Calculated properties

Compound & Space group & Theory & Remark & Energy of mixing from SnO2 and SiO2 in the Pbcn structure [meV/atom] \\
\hline
ordered Sn0.5Si0.5O2 & Pnc2, orthorhombic & MACE-MPA-0 (machine-learned potential) & doubtful: the cell and its end members may not have kept one structure & 97.69 \\